Simulation summary

DFT-r2SCAN run on Pd₂Si (P-62m), N hopping between interstitial positions (remark: not checked against measurements) finished: migration barrier for 3D diffusion without ZPE correction = 1.74 eV, migration energy for three-dimensional diffusion including zero-point energy = 1.75 eV
DFT-r2SCAN run on TiN (Fm-3m), S migration by the interstitial mechanism, at rest S takes a site of N and pushes that atom out (remark: not checked against measurements; the small cell strains the interstitial, raising its energy; the small cell strains the saddle, raising its energy) finished: migration barrier for 3D diffusion without ZPE correction = 2.95 eV, migration energy for three-dimensional diffusion including zero-point energy = 2.94 eV
RPBE on rescaled r2SCAN geometries run on AlTi (P4/mmm), B hopping between interstitial positions (remark: not checked against measurements; run without spin, though r2SCAN would give the crystal moments) finished: migration barrier for 3D diffusion without ZPE correction = 2.07 eV, ZPE-corrected 3D migration barrier (ZPE from r2SCAN) = 2.03 eV
r2SCAN+rVV10 on rescaled r2SCAN geometries run on Ir (Fm-3m), He migration by the interstitial mechanism (remark: not checked against measurements) finished: migration barrier for 3D diffusion without ZPE correction = 0.18 eV, ZPE-corrected 3D migration barrier (ZPE from r2SCAN) = 0.17 eV
RPBE on rescaled r2SCAN geometries run on Cu (Fm-3m), He hopping between interstitial positions (remark: not checked against measurements) finished: migration barrier for 3D diffusion without ZPE correction = 0.06 eV, ZPE-corrected 3D migration barrier (ZPE from r2SCAN) = 0.04 eV
r2SCAN+rVV10 on rescaled r2SCAN geometries run on CuAl2 (I4/mcm), O migration by the interstitial mechanism (remark: not checked against measurements) finished: migration barrier for 3D diffusion without ZPE correction = 2.09 eV, ZPE-corrected 3D migration barrier (ZPE from r2SCAN) = 2.07 eV
r2SCAN+rVV10 on rescaled r2SCAN geometries run on Mo (Im-3m), H hopping between interstitial positions (remark: the same calculation in r2SCAN missed its lab check on activation energies) finished: migration barrier for 3D diffusion without ZPE correction = 0.17 eV, ZPE-corrected 3D migration barrier (ZPE from r2SCAN) = 0.13 eV